vapor-phase ligand metathesis of TiF<sub>4</sub> with In(CH<sub>3</sub>)<sub>3</sub> giving Ti(CH<sub>3</sub>)F<sub>3</sub> and In(CH<sub>3</sub>)<sub>2</sub>F | PW6B95-D3(BJ)//ωB97X-D3(BJ) (remark: not checked against measurements) | reaction enthalpy ΔH<sub>r</sub> (298 K) 62.8 kJ mol⁻¹
vapor-phase ligand metathesis of RhCl(CO)<sub>2</sub> with Ga(CH<sub>3</sub>)<sub>3</sub> giving Rh(CH<sub>3</sub>)(CO)<sub>2</sub> and Ga(CH<sub>3</sub>)<sub>2</sub>Cl | ωB97M-V//ωB97X-D3(BJ) (remark: not checked against measurements) | reaction enthalpy ΔH<sub>r</sub> (298 K) -11.6 kJ mol⁻¹ | molar Gibbs energy change on reaction at 100 °C and a pressure of 1 bar -14.4 kJ mol⁻¹ | molar Gibbs energy change on reaction at 200 °C and a pressure of 1 bar -15.3 kJ mol⁻¹ | molar Gibbs energy change on reaction at 300 °C and a pressure of 1 bar -16.2 kJ mol⁻¹ | molar Gibbs energy change on reaction at 400 °C and a pressure of 1 bar -17.1 kJ mol⁻¹
vapor-phase ligand metathesis of PtH<sub>2</sub>F<sub>4</sub> with SiH<sub>4</sub> giving PtH<sub>3</sub>F<sub>3</sub> and SiH<sub>3</sub>F | r2SCAN-D4//ωB97X-D3(BJ) (remark: not checked against measurements; a species has a lower, rearranged form; strong spin-orbit coupling is left out) | reaction enthalpy ΔH<sub>r</sub> (298 K) 61.2 kJ mol⁻¹
the gas-phase protolysis MoCl3F + HF → MoCl2F2 + HCl | PW6B95-D3(BJ)//ωB97X-D3(BJ) (remark: the same calculation in ωB97M-V missed its lab check on transition metals' reaction enthalpies) | reaction enthalpy ΔH<sub>r</sub> (298 K) 15.7 kJ mol⁻¹
the gas-phase protolysis Ga(CH3)2(OH) + H2O → Ga(CH3)(OH)2 + CH4 | CCSD(T)//ωB97X-D3(BJ) | reaction enthalpy ΔH<sub>r</sub> (298 K) -75.2 kJ mol⁻¹
gas-phase reaction MoO2(acac)2 + cyclo[NHSiH2NHSiH2] → MoO2(cyclo[NSiH2NHSiH2])(acac) + Hacac, second reactant: a molecular model of a silazane ring of two Si; surface modeled: silicon nitride; Hacac: acetylacetone (enol), acac: acetylacetonate | r2SCAN-D4//ωB97X-D3(BJ) (remark: not checked against measurements; a structure keeps a stray imaginary mode) | reaction enthalpy ΔH<sub>r</sub> (298 K) 39.7 kJ mol⁻¹
insertion reaction MoCl<sub>4</sub> + SiHCl → Mo(SiHCl<sub>2</sub>)Cl<sub>3</sub> in the gas phase | PBE0-D3(BJ)//ωB97X-D3(BJ) (remark: the same calculation in ωB97M-V missed its lab check on transition metals' reaction enthalpies) | reaction enthalpy ΔH<sub>r</sub> (298 K) -220.9 kJ mol⁻¹
gas-phase protolysis Mo((CH3)3CN)2Cl2 + HI → Mo((CH3)3CN)2ClI + HCl | PW6B95-D3(BJ)//ωB97X-D3(BJ) (remark: the same calculation in ωB97M-V missed its lab check on transition metals' reaction enthalpies) | reaction enthalpy ΔH<sub>r</sub> (298 K) -9.3 kJ mol⁻¹
vapor-phase ligand metathesis of HfH<sub>2</sub>(CH<sub>3</sub>O)<sub>2</sub> with AlH<sub>3</sub> giving HfH<sub>3</sub>(CH<sub>3</sub>O) and AlH<sub>2</sub>(CH<sub>3</sub>O) | CCSD(T)//ωB97X-D3(BJ) (remark: not checked against measurements) | reaction enthalpy ΔH<sub>r</sub> (298 K) 72.7 kJ mol⁻¹
gas-phase protolysis Cu(P(CH3)3)(acac) + CH3OH → Cu(P(CH3)3)(CH3O) + Hacac, Hacac: acetylacetone (enol), acac: acetylacetonate | r2SCAN-D4//ωB97X-D3(BJ) (remark: the same calculation in ωB97M-V missed its lab check on transition metals' reaction enthalpies) | reaction enthalpy ΔH<sub>r</sub> (298 K) 79.9 kJ mol⁻¹
the gas-phase protolysis RuH3F2 + H2 → RuH4F + HF | r2SCAN-D4//ωB97X-D3(BJ) (remark: the same calculation in ωB97M-V missed its lab check on transition metals' reaction enthalpies) | reaction enthalpy ΔH<sub>r</sub> (298 K) -4.1 kJ mol⁻¹
vapor-phase ligand metathesis of SiHBr<sub>3</sub> with BH<sub>3</sub> giving SiH<sub>2</sub>Br<sub>2</sub> and BH<sub>2</sub>Br | CCSD(T)//ωB97X-D3(BJ) (remark: not checked against measurements) | reaction enthalpy ΔH<sub>r</sub> (298 K) -5.2 kJ mol⁻¹